Task: estimate the HSE06@PBE result for a neutral oxygen vacancy (3-fold site) in Na2NbSbO6 (space group No. 146) (supercell of 40 atoms).
Answer: calculated largest gap near EF 3.107 eV and calculated highest occupied to lowest unoccupied eigenvalue gap 3.107 eV